| formula | system | method | remark | quadrupole coupling C_Q of ¹⁷O [MHz] | field-gradient asymmetry η |
|---|---|---|---|---|---|
| low-density a-InGaZnO4 (ρ = 5.53 g/cm³) | O atom (bonded to 3 In and 1 Zn at 2.10 to 2.29 Å), defect-free quenched configuration #5 | r2SCAN | such values missed their lab check; a learned potential made the glass | 2.27 | 0.58 |